When orthorhombic Zn₃HgS₃Te (Amm2, #38) is calculated with DFT-PBEsol, the volume is 22.7 Å³ per atom.